Calculated properties

Compound & Method & Remark & n-SBH [eV] & p-SBH [eV] \\
\hline
hexagonal CuS(0001) contact on orthorhombic BaH₂(100) & r2SCAN+rVV10 with HSE06 band edges & this method failed a lab check: a barrier's change between two metals on one substrate & 2.71 & 1.09 \\